Calculated properties

Compound  Symmetry  System  Functional  Remark  Result
C4H3N3  Pc  +4.5% axial strain along [001] at fixed cross-section  DFT (LDA)  -  me* 2.86 m_e
Hf1 S8 Sn1 V2  P2/m  -  HISS  -  net magnetization 0.17 μB per atom
Mg2Ni2Al  Immm  -  MACE-MPA-0 (machine-learned potential)  -  V/N 15.6 Å^3/atom
MgSnZn4O6  P3  -  SevenNet-l3i5 (machine-learned potential)  -  bulk modulus B 96 GPa
Hf1 Hg1 O3  R-3  at 6 GPa  DFT-r2SCAN  -  lattice parameter a 5.554 Å; lattice parameter c 14.70 Å; crystal density 10.83 g/cm3; mean nearest-neighbour distance 2.072 Å; mean distance d_avg of the 6 nearest atoms from the Hg site 2.398 Å
Mo1 Nb2 Se4 Te2  P3m1  -0.5% strain applied along the [1-100] axis  r2SCAN+rVV10  -  V/N 24.1 Å^3/atom
Cd2 Pb2 S1 Se3  Cm  at 4.5 GPa  DFT-HSE06  -  calculated band-gap energy 0.94 eV
O1 Se1 Ti1  P31  -  DFT-PBEsol  -  bulk modulus B 15 GPa
Cs2FeSe2  Ibam  -  r2SCAN+rVV10  doubtful: it includes the strain energy of another functional's geometry  enthalpy of formation -1.07 eV per atom
Ba2 Ni1 P2  I4/mmm  -  DFT-r2SCAN  -  DOS spin polarization near EF -67.22 %; highest spin moment of any atom 1.008 μ_B
Cr1 O6 Pb2 W1  Fm-3m  +1.6% strain applied along the [110] axis  rMS-RPBEl  -  electronic density of states near the Fermi level (within about 0.2 eV) 0.215 states/eV per atom; DOS spin polarization near EF -98.06 %; highest spin moment of any atom 2.544 μ_B
Cr1 Ir6 Ru2  C2/m  -0.8% biaxial strain parallel to (001)  DFT (LDA)  -  electronic density of states near the Fermi level (within about 0.2 eV) 0.905 states/eV per atom
Al1 Ca1 Mg1 Tl2  I-4m2  -  optPBE-vdW  -  V/N 26.5 Å^3/atom
Ba1 Fe2 Si1  P63/mmc  -  DFT-PBEsol  -  single-crystal elastic constant C33 129.8 GPa; single-crystal elastic constant C44 11.72 GPa; highest spin moment of any atom 0.909 μ_B; νH 0.331
O8 S2 Sn1  C2/m  at 1 GPa  r2SCAN+rVV10  doubtful  reciprocal of the direction-averaged inverse hole effective mass 4.727 m_e
NaSnF2Br  P21/m  on the lattice of NaSnF2Cl  DFT-PBEsol  -  reciprocal of the direction-averaged inverse hole effective mass 1.141 m_e
HfO2 (hafnia)  Pbcn  +0.75% strain applied along the [001] axis  DFT-PBEsol  doubtful: two programs disagree under PBEsol  reciprocal of the direction-averaged inverse hole effective mass 2.635 m_e
KRuF6 (potassium hexafluororuthenate(V))  R-3  -  PET-OMat-S (machine-learned potential)  -  lowest q = 0 optical phonon frequency ν_opt (minus sign if imaginary) 44.93 cm^-1
N3 W4  Cmmm  -  PET-MAD-S 1.6 (machine-learned potential)  -  V/N 11.0 Å^3/atom
AuZn5  F-43m  -  PET-MAD-S 1.6 (machine-learned potential)  -  lowest q = 0 optical phonon frequency ν_opt (minus sign if imaginary) -50.76 cm^-1
Ge3 O8 Sr2  C2/m  -  DFT (LDA)  doubtful  reciprocal of the direction-averaged inverse hole effective mass 2.734 m_e
Hf1 S1 Se7 Sn3  P3m1  -  SevenNet-l3i5+D3(BJ) (machine-learned potential)  -  V/N 25.4 Å^3/atom
Ag7Zr6F31  R-3  -0.5% uniaxial strain along [11-20]  PET-OMat-S (machine-learned potential)  -  strain energy 0.077 meV/atom; σ (uniaxial, tension positive) -0.371 GPa
HfTa3W4  P4/mmm  -  DFT-PBEsol  -  enthalpy of formation -0.02 eV per atom